{"formula": "adsorbed C2H5 on a molybdenum (110) surface already covered with 1.7 ethylbenzene molecules per square nanometer", "case": "1.75 nm² cell, PhEt: ethylbenzene", "xc": "RPBE//rev-vdW-DF2", "remark": "the same calculation in rev-vdW-DF2 missed its lab check on clean surfaces; the search may have missed a lower arrangement of the layer; the clean surface's cell may differ in width", "coverage-induced change in adsorption energy from the clean surface (positive if weaker) [eV]": 0.28}
{"formula": "(CH3)3CNH2 adsorbed on Ru(0001) precovered with 1.9 (Cp) per nm²", "case": "1.59 nm² cell", "xc": "optB88-vdW//rev-vdW-DF2", "remark": "the same calculation in rev-vdW-DF2 missed its lab check on clean surfaces; the clean surface's cell may differ in width", "coverage-induced change in adsorption energy from the clean surface (positive if weaker) [eV]": 0.33}